## bismuth at the Σ9 (221)[1-10] symmetric tilt grain boundary in bcc molybdenum, Mo substitutional site, 1.1 Å off the boundary plane, 1 solute/0.89 nm²
r²SCAN results
remark: this method missed its lab check
segregation energy relative to a substitutional site in bulk Mo (negative = favorable segregation): -1.08 eV